Within r2SCAN meta-GGA, orthorhombic Ca2Au7 [Cmcm] is found to have a formation energy of -0.57 eV/atom.
Ho2Be2SiO7 [P-421m] was studied in r2SCAN meta-GGA, where its hole mass (in the ab plane) equals 6.8 m_e and its hole mass (along c) equals 6.1 m_e.
tetragonal Ba2SrIn [I-4] was studied in r2SCAN meta-GGA, where its mean Bader basin volume (Ba) equals 43.2 Å³, its mean Bader basin volume (Sr) equals 36.5 Å³ and its mean Bader basin volume (In) equals 71.9 Å³.
Within r2SCAN shifted to the HSE06 gap, Cs2AuH5 [I4mm] is found to have a calculated onset above band gap of 0.03 eV, an onset of direct absorption at 10 per μm of 3.54 eV, a direct absorption at 589 nm of 0.00 per μm and an efficiency of an ideal solar cell 0.5 μm thick by direct absorption of 14.7 %.
GdY3(PO4)4 [Cm] was studied in r2SCAN meta-GGA, where its mean Bader charge (Gd) equals 2.28 e, its mean Bader charge (Y) equals 2.35 e, its mean Bader charge (P) equals 3.88 e and its mean Bader charge (O) equals -1.55 e.
monoclinic Y4GaTe2S [P2/m] was studied in r2SCAN+rVV10, where its states at Fermi level with spin-orbit coupling equals 0.40 per eV per atom.
monoclinic Ba3Cr2ZrO9 [C2] was studied in r2SCAN+U, where its electron density of states mass equals 15 m_e, its effective density of conduction states at 300 K equals 1.5e+21 per cm³, its distance to the next conduction band of its spin equals 0.00 eV, its hole mass equals 5.5 m_e, its hole density of states mass equals 8.3 m_e and its effective density of valence states at 300 K equals 6e+20 per cm³.
monoclinic Ba2Y2O5 [C2/m] was studied in r2SCAN meta-GGA, where its electron effective mass equals 0.74 m_e.
monoclinic Ba4ScU3O12 [C2/m] was studied in r2SCAN+U shifted to the HSE06 gap, where its refractive index at 589 nm (at 8° from a) equals 2.26, its refractive index at 589 nm (along b) equals 2.28 and its refractive index at 589 nm (nearly perpendicular to the ab plane) equals 2.66.
monoclinic Ba5ScS6 [C2/m] was studied in r2SCAN+rVV10, where its interband ε2 (3 eV) equals 0.70 and its interband ε2 (5 eV) equals 4.0.
Hf4BTe5 [C2/m] was studied in r2SCAN+rVV10, where its mean Bader charge (Hf) equals 1.71 e, its mean Bader charge (B) equals -2.27 e and its mean Bader charge (Te) equals -0.91 e.
Within r2SCAN meta-GGA, orthorhombic Ca2Ni5Zn5 [Pmmm] is found to have a shear modulus of 56.1 GPa, a Young's modulus of 143 GPa, a Poisson ratio of 0.28, a density of 6.51 g/cm³, a hydrostatic bulk modulus of 105 GPa and a universal anisotropy index of 0.12.